Calculated properties

compound; case; functional; average Os–O bond length [angstrom]; average Os–C bond length [angstrom]; shortest non-bonded C...H distance between molecules [angstrom]; shortest intermolecular H···H distance [angstrom]; shortest intermolecular C···C distance [angstrom]
solid Os(C11H16)(acac)2 (C11H16 has SMILES CC1=CCC2CC1CC=C2C); molecular crystal, space group C2/c, 4 formula units per primitive cell, hypothetical packing copied from the Ru analogue; rev-vdW-DF2; 2.082; 2.183; 2.71; 2.14; 3.46